Task: estimate the B2GP-PLYP-D3(BJ)//ωB97X-D3(BJ) result for gaseous InMe2(CH2tBu) (name: dimethyl(neopentyl)indium) (remark: not checked against measurements).
Answer: ionisation energy (vertical) 8.46 eV, first adiabatic ionization energy 7.49 eV, EA_ad 0.26 eV and E(neutral) − E(anion) at the anion's equilibrium geometry 0.98 eV

Q: What does RPBE//rev-vdW-DF2 give for AlF2 adsorbed on the Rh (111) facet (remark: the same calculation in rev-vdW-DF2 missed its lab check)?
A: The formation energy relative to Al(s), HF(g) and H2(g) is -3.43 eV.

Q: What does r²SCAN give for an O atom (bonded to 4 In; 1.65 Å from the defect) at an O vacancy (charge +2; the missing O was bonded to 4 In; nearest metals In at 2.0 Å, In at 2.1 Å, In at 2.3 Å, In at 2.6 Å and In at 3.4 Å) in a-InZnO (In:Zn = 2:1) (remark: not checked against measurements; a learned potential made the glass; without the cell's charged background, about 0.2 eV higher per unit of positive charge; with the core hole its sign may differ)?
A: The initial-state oxygen 1s core-electron binding energy minus its mean value in the film without defects is 0.74 eV and the O 1s binding energy shift in the initial-state approximation, relative to the same atom without the defect is 0.49 eV.

Task: estimate the B3LYP-D4/C-PCM with no outer waters result for aqueous-phase [BF(OH)2] (trigonal planar, singlet).
Answer: O-H bond distance (most positive H) 0.970 Å, zero-point energy 93.6 kJ/mol and CN(B) 3

Q: What does a collision-limit estimate on ωB97M(2)//PBE0-D3(BJ) give for the gas-phase reaction Co(acnac)3 → Co(acnac)2 + acnac (acnac: 4-methylamino-3-penten-2-onato) (remark: not checked against measurements; the functionals disagree widely; far from the other functionals; a ground state's spin is unsure)?
A: The upper-bound log10 k(p→∞) at 200 °C, with k in s⁻¹ is -5.6, the upper-bound log10 k(p→∞) at 300 °C, with k in s⁻¹ is -0.5 and the upper-bound log10 k(p→∞) at 400 °C, with k in s⁻¹ is 3.1.

Task: estimate the HSE result for w-AlN:(Ti,C) with Ti substituting 4.17% of cations and C substituting 4.17% of anions (σ = 0, single SQS configuration, Al46Ti2C2N46).
Answer: open-circuit LA velocity along c, vL^D 10.82 km/s

Task: estimate the rev-vdW-DF2//r²SCAN+rVV10 result for the reaction OH* + H2 → H* + H2O on amorphous MoO3 slab with a surface OH density of 4.1 per nm², modeling the native oxide on molybdenum (lateral cell area: 1.46 nm²) (remark: r2SCAN+rVV10 missed its lab check on barriers; a higher saddle may lie on the way; a lower path may exist; one patch of a glass that a learned potential made).
Answer: energy barrier with respect to the adsorbed state 1.31 eV and transition-state energy referenced to the reactants at infinite separation 1.19 eV

Q: What does scalar-relativistic ωB97M-V give for an isolated neutral C–Ti atom pair (different orbitals for different spins, lowest state found) (remark: unlike r2SCAN's)?
A: The Nα − Nβ at R = 0.4 Å is 2, the Nα − Nβ at R = 0.45 Å is 2 and the Nα − Nβ at R = 0.5 Å is 2.

Q: What does scalar-relativistic r²SCAN give for an isolated neutral S–Pb atom pair (lowest electronic state found, positive when Pb carries the partial positive charge)?
A: The dipole moment at R = 2.2 Å is 3.50 D.

Task: estimate the scalar-relativistic MP2 result for an isolated pair of neutral Ba and Ta atoms (lowest electronic state found, head-on collision, by centre-of-mass energy) (remark: not checked against measurements; lacks spin-orbit coupling, which matters here).
Answer: minimum interatomic separation R_min in a collision at 10 eV 1.799 Å, minimum interatomic separation R_min in a collision at 30 eV 1.561 Å and minimum interatomic separation R_min in a collision at 100 eV 1.273 Å

Q: What does LAK + a wind-force scattering model give for a single Cu self-diffusion hop by the vacancy mechanism in Cu2Al3 in P-3m1 (hop length 4.1 Å, hop vector (1, 1, 0) in units of the lattice vectors a, b, c) (remark: the same calculation in r2SCAN missed its lab check; the jump passes through an intermediate minimum)?
A: The wind effective valence times resistivity, K, with the current parallel to the atomic jump (negative sign for a wind force along the electron flow) is -83 μΩ-cm.

Q: What does PBE0-D3(BJ) give for gaseous TaF4(hmds) (hmds: bis(trimethylsilyl)amido)?
A: The electric dipole moment is 4.62 D, the HOMO energy, E_HOMO is -8.10 eV, the computed H-L gap is 6.71 eV, the ZPE is 627.6 kJ/mol, the standard molar entropy at 298 K is 640 J/(mol K) and the harmonic frequency of the strongest IR band is 870 cm⁻¹.

Task: estimate the r²SCAN result for an interstitial F atom in RuAl in Pm-3m (remark: not checked against measurements).
Answer: formation energy above that of the most favorable F site, at the Ru-rich extreme where the formation energy of a native defect falls to zero 0.92 eV, formation energy above that of the most favorable F site, at the Al-rich extreme where the formation energy of a native defect falls to zero 1.87 eV and defect formation energy relative to the lowest-energy F site, with chemical potentials halfway between their extremes 1.39 eV

Task: estimate the PBEsol on r²SCAN geometries result for an extra Ta atom in amorphous Ru37Ta37N26 (relaxed from the largest voids, mean over sites) (remark: not checked against measurements; a learned potential made the glass).
Answer: solution energy relative to bulk Ta 0.08 eV

Task: estimate the r²SCAN+rVV10 result for the reaction Ga (adatom) + Si (top layer) → Ga (top layer) + Si (adatom) (incorporation of an adatom) on clean strained Si(001)-(2×1), ε∥ = +3.0% (2.51 nm² slab cell) (remark: a bare dimer is flat rather than buckled in some state; on this stretched face a flat dimer may be lower).
Answer: mean bond length ⟨d(Ga–host)⟩ for Ga in the first surface layer 2.42 Å

Q: What does optB88-vdW//rev-vdW-DF2 give for the reaction Ti(N(CH3)2)4(g) + 3 Al(C2H5)3(g) → Al3Ti(s) + 4 CH3NCH2(g) + 9 C2H4(g) + 13/2 H2(g) (remark: this method missed its lab check, putting depositions too far uphill)?
A: The electronic reaction energy ΔEr is 13.37 eV, the reaction free energy ΔG(T = 200 °C, pi = 1 bar for each gas) is 1.75 eV, the reaction free energy ΔG(T = 300 °C, pi = 1 bar for each gas) is -0.27 eV and the reaction free energy ΔG(T = 400 °C, pi = 1 bar for each gas) is -2.28 eV.